{"compound": "alpha-Al2O3", "space_group": "R-3c", "system": "Si on Al's site next to a vacancy of Al, charge +1, spin 3/2, about C3 symmetry, nucleus: Al with 6 O at 1.82 to 2.00 Å, 1.93 Å from the atom with the most spin, mean of 3 alike", "method": "r2SCAN on HSE06 geometries", "remark": "the ground state is unsure", "²⁷Al nuclear quadrupole coupling constant (NQCC) [MHz]": 3.43, "net spin within the atom's Voronoi cell [electrons]": -0.006}
{"compound": "AlN", "system": "O–vacancy complex (O_{N}–V_{Al}), charge +1, spin 3/2, about Cs symmetry, nucleus: Al with 4 N at 1.88 to 1.90 Å, 1.9 Å from the atom with the most spin, mean of 2 alike", "method": "PBEsol on HSE06 geometries", "remark": "a state with opposed spins is lower; the ground state is unsure", "²⁷Al nuclear quadrupole coupling constant (NQCC) [MHz]": 3.93, "net spin within the atom's Voronoi cell [electrons]": 0.003}